With r2SCAN+rVV10, we obtain for a Ba₂ZrS₄(001)/AlP(110) junction, lattice match 2 an ideal work of separation (W_sep) of 0.614 J/m^2, a shortest nearest-neighbor distance across the interface of 2.14 Å and an interface dipole barrier of -1.63 eV.
With r2SCAN+rVV10, we obtain for a LiCl(100)/Ba₂ZnBi₂(010) junction an ideal work of separation (W_sep) of 0.332 J/m^2, a shortest nearest-neighbor distance across the interface of 2.96 Å and an interface dipole barrier of -0.449 eV.
With r2SCAN+rVV10, we obtain for a HgCdTe₂(100) [zincblende (110)]/ThO₂(110) junction an ideal work of separation (W_sep) of 0.421 J/m^2, a shortest nearest-neighbor distance across the interface of 2.15 Å and an interface dipole barrier of 1.25 eV.
With r2SCAN+rVV10, we obtain for an YScO₃(100)/MgAl₂C₂(101̄1) junction an ideal work of separation (W_sep) of 2.21 J/m^2, a shortest nearest-neighbor distance across the interface of 1.79 Å and an interface dipole barrier of -0.352 eV.
With r2SCAN+rVV10, we obtain for a Mo₂N(001)/TaN(101̄0) [P6̄m2] junction an ideal work of separation (W_sep) of 4.04 J/m^2, a shortest nearest-neighbor distance across the interface of 2.08 Å and a work function difference (film minus the substrate) of -1.63 eV.
With r2SCAN+rVV10, we obtain for a Na₂Se(110)/Si(110) junction an ideal work of separation (W_sep) of 0.882 J/m^2, a shortest nearest-neighbor distance across the interface of 2.44 Å and an interface dipole barrier of -2.31 eV.
Calculations on Fd-3m ZrW2(111) on P63/mmc Hf(0001) with r2SCAN+rVV10 yield an ideal work of separation (W_sep) of 6.28 J/m^2, a shortest nearest-neighbor distance across the interface of 2.87 Å and a work function difference (film minus the substrate) of 0.317 eV.
With r2SCAN+rVV10, we obtain for P63/mmc Ti2AlC(0001) on P-3m1 CaZn2P2(0001) (remark: this method failed a lab check: work of separation) an ideal work of separation (W_sep) of 2.77 J/m^2.
With r2SCAN+rVV10, we obtain for a Bi₂Te₃(0001)/NdNbO₄(221̄) junction, lattice match 2 an ideal work of separation (W_sep) of 0.392 J/m^2, a shortest nearest-neighbor distance across the interface of 2.90 Å and an interface dipole barrier of -0.243 eV.
With r2SCAN+rVV10, we obtain for R-3m SnSb2Te4(0001) on F-43m BP(110) an ideal work of separation (W_sep) of 0.513 J/m^2, a shortest nearest-neighbor distance across the interface of 2.29 Å and an interface dipole barrier of -0.742 eV.
Calculations on a Sr₂NBr(101̄4)/AgAlS₂(101) junction with r2SCAN+rVV10 yield an ideal work of separation (W_sep) of 0.892 J/m^2, a shortest nearest-neighbor distance across the interface of 2.09 Å and an interface dipole barrier of -1.43 eV.
Calculations on an Au(100)/BaCeO₃(010) junction with r2SCAN+rVV10 (remark: this method failed a lab check: work of separation) yield an ideal work of separation (W_sep) of 0.878 J/m^2.
With r2SCAN+rVV10, we obtain for I4/mcm Mo5Si3(101) on P63mc AlN(11-20) (remark: this method failed a lab check: work of separation) an ideal work of separation (W_sep) of 2.65 J/m^2.
With r2SCAN+rVV10, we obtain for a Sn(100)/TiSe(101̄0) junction an ideal work of separation (W_sep) of 0.881 J/m^2, a shortest nearest-neighbor distance across the interface of 2.85 Å and a work function difference (film minus the substrate) of 0.0616 eV.
With r2SCAN+rVV10, we obtain for a NbPd₃(001)/Cu₃NbSe₄(100) junction (remark: this method failed a lab check: work of separation) an ideal work of separation (W_sep) of 1.86 J/m^2.
With r2SCAN+rVV10, we obtain for P21/m HfSe3(001) on P31c Si3N4(10-10) an ideal work of separation (W_sep) of 0.695 J/m^2, a shortest nearest-neighbor distance across the interface of 2.34 Å and an interface dipole barrier of -0.389 eV.
Calculations on Cmcm CaTi2O4(001) on Fm-3m TiN(100) with r2SCAN+rVV10 yield an ideal work of separation (W_sep) of 1.81 J/m^2, a shortest nearest-neighbor distance across the interface of 2.01 Å and a work function difference (film minus the substrate) of -0.0149 eV.
With r2SCAN+rVV10, we obtain for a Na₂Se(111)/ZnSe(111)B junction, lattice match 4 an ideal work of separation (W_sep) of 0.822 J/m^2, a shortest nearest-neighbor distance across the interface of 2.30 Å and an interface dipole barrier of -1.59 eV.
With r2SCAN+rVV10, we obtain for a KYS₂(101̄1)/hexagonal MoTe₂(0001) junction, lattice match 2 an ideal work of separation (W_sep) of 0.233 J/m^2, a shortest nearest-neighbor distance across the interface of 3.34 Å and an interface dipole barrier of -0.806 eV.
With r2SCAN+rVV10, we obtain for an AlGaAs₂(112) [zincblende (110)]/La₂Zr₂O₇(110) junction an ideal work of separation (W_sep) of 0.954 J/m^2, a shortest nearest-neighbor distance across the interface of 1.77 Å and an interface dipole barrier of 1.74 eV.
Calculations on a VIr₃(111)/BaAgSb(0001) junction with r2SCAN+rVV10 (remark: this method failed a lab check: work of separation) yield an ideal work of separation (W_sep) of 0.989 J/m^2.
Calculations on a Ru(0001)/Sr₂Si(010) junction with r2SCAN+rVV10 (remark: this method failed a lab check: work of separation) yield an ideal work of separation (W_sep) of 2.61 J/m^2.
Calculations on Fm-3m Cu(111) on P63/mmc Li3P(0001) with r2SCAN+rVV10 (remark: this method failed a lab check: work of separation) yield an ideal work of separation (W_sep) of 1.14 J/m^2.
With r2SCAN+rVV10, we obtain for Pnma Ca2Ge(011) on I41/amd TiO2(101) an ideal work of separation (W_sep) of 1.86 J/m^2, a shortest nearest-neighbor distance across the interface of 2.17 Å and an interface dipole barrier of -3.11 eV.